Task: estimate the PET-OMat-S (machine-learned potential) result for chalcopyrite ZnSiP2 (I-42d) (+0.8% uniaxial strain along [100]).
Answer: volume 19.4 Å3/atom

Task: estimate the LDA result for InGa3PSb2As (Pmm2) (-3% uniaxial strain along [001], other dimensions held).
Answer: energy relative to the unstrained structure 6.875 meV atom⁻¹ and axial stress under uniaxial loading (tensile positive) -2.855 GPa